First-principles data

TlEr3S (Pnma, #62), (001)-oriented surface / DFT (r2SCAN) / surface energy 1.12 J/m²